gaseous IrHCl, name: chlorohydridoiridium by B2GP-PLYP-D3(BJ)//ωB97X-D3(BJ) => relative electronic energy of the quartet state (doublet = 0) 0.30 eV
Hf(OiPr)4 adsorbed on amorphous HfO2 with 6.7 OH per nm², 0.42 intact molecules per nm² by RPBE-D3//r²SCAN+rVV10 (remark: not checked against measurements; one small patch, and a learned potential made the glass; counts from the monomer, though the vapour can be largely dimers) => adsorbate binding energy E_b (more negative = stronger binding) -2.62 eV
glassy SiO2, reaction Si-O + NH3 → Si-NH2 + H-O of one molecule with one Si-O bond, at one 1.65 Å bond picked for a low transition state and for a low product, with the attacked Si bonded to 4 O, and the leaving O to 2 Si at an angle of 157° to the bond, at the transition state by r²SCAN+rVV10 (remark: a learned potential made the glass) => ν_imag (rest of the glass frozen) 100 cm-1, d(Si–O) between the attacked and leaving atoms 2.44 Å, distance from the molecule-derived N to the attacked Si site 1.84 Å, d(N_molecule–H_transferred) 1.06 Å, O(leaving)–H(transferred) distance 1.63 Å
cleavage of adsorbed cyclo[CH(SiCl)CHCHCHCH] into adsorbed cyclopentadienyl and adsorbed SiCl on the mixed Co/Si-terminated CoSi(100) surface by r²SCAN+rVV10//rev-vdW-DF2 (remark: the same calculation in rev-vdW-DF2 missed its lab check; the slab's lower magnetic state isn't used) => activation energy from the adsorbed reactant 0.79 eV
third transition state in the aqueous cleavage of the Ge-Ge bond of Ge(GeH3)(OH)2-GeH3 (a cluster model of germanium) by water (helped by ethylenediamine), 3 further explicit waters, etchant at 1 mol/L, associative path; at this point: H transfer by ωB97M-V/SMD//B3LYP-D4 => IAO-derived charge of the germanium center 1.32 e, IAO charge on the leaving Ge -0.09 e
Ni2TaAl intermetallic (No. 225) by RPBE + Boltzmann transport with electron-phonon scattering (remark: the same calculation in r2SCAN missed its lab check; the lattice has imaginary phonons at 295 K in one or more functionals) => phonon-limited electrical resistivity at 295 K 62.2 μΩ-cm, electron mean free path λ at 295 K, from the ρλ product and the phonon-limited resistivity 1.98 nm
O interstitial near the amorphous Al2O3/amorphous InGa3Zn2O8 interface, 0.9 Å into the amorphous InGa3Zn2O8 from interface 2, bonded to 1 Al + 1 In + 1 O at charge +2, bonded to 1 Ga + 1 In + 1 Zn at charge -2 by hybrid DFT (HSE06) (remark: one site in one model) => net spin moment, q = 0 0.00 μB, minimum bond length at the O atom (O–O bond), charge state 0 1.474 Å, atomic charge of O in the intrinsic atomic orbital basis, charge state 0 -0.44 e
t-ZrO2:Be (P42/nmc) with 3.12% Be on the cation sublattice and 1.56% charge-compensating V_O on the O sublattice, in-plane cell vectors of the polar phase's (111) plane scaled by -2% biaxial strain, own orientation of lowest energy, one special quasi-random Zr31BeO63 cell by DFT (r2SCAN) (remark: not checked against measurements; the tetragonal cell is distorted, and is tetragonal only on average) => average high-frequency dielectric constant ε_∞ 4.96
gas-phase ion-pair formation e⁻ + PO(OMe)2 → PO(OMe)⁻ + OCH3⁺ (rearranged) + e⁻ by r²SCAN-D4//ωB97X-D3(BJ) (remark: not checked against measurements) => thermodynamic threshold energy at 0 K 8.97 eV
α-PbO2-type TiO2 with 1 N for O and 1 F for O in 8 formula units, lowest arrangement found, stress-free by r²SCAN+rVV10 (remark: this method missed its lab check; these methods wrongly put other TiO2 phases below rutile; the α-PbO2-type cell's phonons weren't tested) => total energy referenced to the rutile polymorph -13.8 meV per formula unit
cyclic CH(O)CH2CH2CHCHCH2CH2CH adsorbed on the Ir(211) surface by rev-vdW-DF2 (remark: this method missed its lab check) => formation energy relative to H2O(g), CH4(g) and H2(g) 5.63 eV
4H-SiC (P63mc), F on C's site, 4H polytype, charge 0, spin 1/2, on the quasi-cubic site of C, about Cs symmetry, nucleus: Si with 4 C at 1.88 to 1.89 Å, 4.93 Å from the atom with the most spin, mean of 2 alike by hybrid DFT (HSE06) (remark: the isotropic part lacks core polarization) => ²⁹Si a_iso -21.3 MHz, b(²⁹Si) (A∥ = a + 2b) -1.21 MHz
wurtzite AlN (P63mc), Ca on Al's site, with the pure elements as reservoirs by r²SCAN with HSE06 band edges (remark: not converged with the cell's size; not checked against measurements) => E_form (E_F at midgap) 3.08 eV, lowest-formation-energy charge state at midgap -1 e
threefold-coordinated N with a dangling bond (bonded to three Ga) near the Si3N4/GaN(1-100) interface, 1.0 Å into the GaN from interface 2, total charge 0, reaction: N• + H2 → N-H + H by HISS (remark: one path at one site in one model; the start was held apart, and is no minimum; not checked against measurements) => ΔE = E_final − E_initial -1.14 eV
cubic rocksalt (B1) Al0.75Sc0.25N doped with hafnium on 6.25% of the cation sites, charge-balanced by vacancies on 2.08% of the cation sites, zero pressure, one Al32Sc12Hf3N48 SQS by DFT (r2SCAN) (remark: the same calculation in HSE06 missed its lab check) => calculated bandgap energy (counting any defect levels) 1.6 eV
β-Si3N4 (P63/m), interstitial Ir, net spin 0 μB at charge -1 and 1 μB at charge -2 by DD-r²SCAN (remark: one charge is never the lowest (negative U)) => (1-/2-) charge transition level above the VBM 5.62 eV, (1-/2-) charge transition level below the CBM 1.33 eV
cubic Dy2O3, B dopant on a Dy site, at the 8a site, 6-fold coordinated by oxygen (mean distance 2.28 Å), boron and dysprosium chemical potentials of 0 and 0 eV with respect to their elemental values by r²SCAN with HSE06 band edges (remark: the guest's 4f shell is frozen; not checked against measurements) => formation energy at the VBM for charge state +3 2.95 eV, formation energy at the VBM for charge state 0 5.34 eV, formation energy at the VBM for charge state -1 10.42 eV, formation energy at the VBM for charge state -2 16.07 eV, E_form (E_F at midgap) 5.34 eV
gaseous Ru(Me-amd)(CO), name: carbonyl(N,N'-dimethylacetamidinato)ruthenium by PBE0-D3(BJ)//ωB97X-D3(BJ) (remark: not checked against measurements) => vertical ionization energy 6.69 eV, adiabatic ionization potential 6.42 eV, E(neutral) − E(anion) with both at the neutral equilibrium geometry 0.66 eV, adiabatic electron affinity (AEA) 0.95 eV, vertical photodetachment energy of the anion 1.42 eV
gaseous GeH(NMe2), name: (dimethylamido)hydridogermanium by r²SCAN-D4//ωB97X-D3(BJ) (remark: not checked against measurements) => vertical ionization energy 8.51 eV, adiabatic ionization potential 8.18 eV, adiabatic electron affinity (AEA) 0.40 eV, vertical photodetachment energy of the anion 0.64 eV
ZB GaAs, Pb dopant on a Ga site, N_defect = 1e20 cm^-3, charge state +1, free-carrier scattering omitted by r²SCAN + T-matrix and Boltzmann transport (remark: this method missed its lab check on dopants that give free carriers; the defect's scattering is probably a little low) => phonon thermal conductivity at 200 K 33.2 W m-1 K-1, phonon thermal conductivity at 400 K 18.9 W m-1 K-1, phonon thermal conductivity at 600 K 13.1 W m-1 K-1
NiAl (Pm-3m), Ga on Ni's site by DFT (r2SCAN) => q_Bader(Ga) -1.25 e, Ga magnetic moment 0.0 μB, defect relaxation volume 6.4 Å^3, shortest gallium-aluminum distance 2.58 Å, shortest gallium-nickel distance 2.84 Å
Si(001)(2×1)-H, band of the bend of SiH bonded to three Si (mixed with the rock of BH2 bonded to Ge and Si; the lower in wavenumber of 2 such; one mode per cell) at the reacting site after the step BH3(g) + H* → BH2* + H2(g) (at a surface Ge atom next to Si), slab model with a cell area of 2.4 nm² by r²SCAN+rVV10 (remark: the product may have lower forms) => contribution of the assigned motion to the band 71 %
diamond (C), F in an interstitial position, charge state q = 0, spin S = 1/2 by r²SCAN + T-matrix and Boltzmann transport (remark: this method missed its lab check; leaves out scattering by the defect's spin or reorientation; rough, as an atom is too loosely held to be harmonic) => κ_L at 300 K with 1 × 10¹⁷ defects/cm³ 2310 W m-1 K-1, lattice thermal conductivity κ_L (300 K, 1e18 defects/cm³) 2200 W m-1 K-1, κ_lat(300 K) at a defect concentration of 1×10¹⁹ cm⁻³ 1790 W m-1 K-1, lattice thermal conductivity (LTC) with 1 × 10^20 defects/cm^3 at T = 300 K 828 W m-1 K-1, κ_lat(300 K) at a defect concentration of 1×10²¹ cm⁻³ 204 W m-1 K-1
the gas-phase dissociative electron attachment e⁻ + TeH(tBu) → TeH⁻ + tBu by B2GP-PLYP-D3(BJ)//ωB97X-D3(BJ) (remark: not checked against measurements) => thermodynamic threshold energy at 0 K 0.05 eV
tetragonal HfO2 in P42/nmc with Y at 6.25% and Gd at 6.25% of the cation sites and O vacancies at 3.12% of the O sites for charge neutrality, zero pressure, one Hf28Y2Gd2O62 SQS by hybrid DFT (HSE06) (remark: not checked against measurements; the tetragonal cell is distorted, and is tetragonal only on average) => average high-frequency dielectric constant ε_∞ 4.35
a-In–Ga–Zn–O with cation ratio In:Ga:Zn = 2:2:1, O atom (bonded to 2 Ga and 1 Zn at 1.82 to 2.04 Å), defect-free, melt-quenched sample 4 by r²SCAN with semicore states (remark: such values missed their lab check; a learned potential made the glass) => oxygen-17 quadrupolar coupling C_Q 6.13 MHz
single Pd adatom on free-standing pristine graphene under 2% biaxial tensile strain by r²SCAN+rVV10 (remark: this method missed its lab check) => binding energy at the most stable site, relative to the free atom (positive = bound) 1.65 eV, energy at the top of the pass-through barrier, relative to the atom far from the sheet 8.64 eV, energy of the Pd atom at its global minimum site, bulk Pd as reference 2.79 eV, saddle-point energy for Pd permeation through the sheet, relative to bulk Pd 13.08 eV
amorphous Si2N2O, reaction Si-O + NH3 → Si-NH2 + H-O of one molecule with one Si-O bond, at one 1.67 Å bond picked for a low product, with the attacked Si bonded to 2 O and 2 N, and the leaving O to 2 Si at an angle of 89° to the bond by transition-state theory on r²SCAN+rVV10 (remark: not checked against measurements; a learned potential made the glass; a higher saddle may lie on the way; no tunnelling or back reaction) => common logarithm of the preexponential factor A in s⁻¹ (T = 900 °C, zero-point contribution included) 13.7
Cu(100) with a terrace Br coverage of 3.9 nm⁻², etch step *CuBr + *Br → CuBr2(g) (the Cu is an adatom, and takes Br from the terrace), in-plane supercell area: 1.01 nm2 by r²SCAN+rVV10 (remark: not checked against measurements) => kinetic barrier 0.03 eV, transition-state energy relative to the adsorbed products 0.13 eV
gas-phase reaction Sr(C5Me5)2 + NH3 → Sr(C5Me5)(NH2) + C5Me5H by PBE0-D3(BJ) (remark: not checked against measurements) => ΔrH(298 K) 135.4 kJ mol⁻¹, entropy change of the reaction at 298 K and 1 bar 59 J/(mol K)
wurtzite GaN (P63mc), Cr on Ga's site, in its lowest form at each charge by DD-r²SCAN (remark: not checked against measurements) => (1+/0) charge transition level above the VBM 2.19 eV, pressure derivative of the (+1/0) level position above the valence-band maximum 12 meV/GPa, pressure coefficient of E_C − ε(+1/0) 25 meV/GPa
O-for-N substitution in a monoclinic ZrO2(010) stack with TiN(001) electrodes on both sides, outermost electrode layer at interface 1, site coordinated by 5 Ti, 9.2×10¹³ cm⁻² by DFT-PBEsol (remark: one site in one model; not checked against measurements) => defect formation energy, E_F set by the metal electrode, μ from the total energies of the O2 and N2 molecules -2.19 eV